According to r2SCAN, Cu2HgSiSe4 (space group I-42m) has a calculated E_gap of 0.23 eV.

According to r2SCAN, NiInSn (space group I4/mmm) (on the lattice of NiAuSn) has a density of electronic states g(E) within roughly 0.2 eV on either side of the Fermi level of 0.315 states/eV per atom.